According to HSE, a substitutional germanium dopant complexed with the silicon self-interstitial (Ge_{Si}–Si_{i}) in Si (charge -1, spin 1/2, about Cs symmetry, nucleus: Si with 4 Si at 2.35 to 2.36 Å, 4.33 Å from the atom with the most spin, mean of 2 alike) (remark: probably depends on the cell's size; sensitive to the k-mesh; the isotropic part lacks core polarization) has an isotropic hyperfine constant a(²⁹Si) of -88.8 MHz and a ²⁹Si anisotropic HFCC A_aniso (A∥ = A_iso + 2A_aniso) of -1.98 MHz.